Calculated properties

Compound	Case	Method	Remark	Percentage change from bulk in the separation of cation layers 1 and 2 (labelled from the positively polarised face) [%]	Percentage change from bulk in the separation of cation layers 2 and 3 (labelled from the positively polarised face) [%]	Percentage change from bulk in the separation of cation layers 3 and 4 (labelled from the positively polarised face) [%]	Percentage change from bulk in the separation of cation layers 4 and 5 (labelled from the positively polarised face) [%]	Percentage change from bulk in the separation of cation layers 5 and 6 (labelled from the positively polarised face) [%]	Percentage change from bulk in the separation of cation layers 6 and 7 (labelled from the positively polarised face) [%]
slab model of the orthorhombic Pca21 HfO2 (101) surface (free-standing, 8 cation layers)	polar axis c, at -1.5% biaxial strain, with 1 × (OH⁻ added on the positive face and H⁺ added on the negative face) per 35 Å² cell	r2SCAN+rVV10	not checked against measurements	-8.8	0.0	0.1	0.2	-1.5	4.9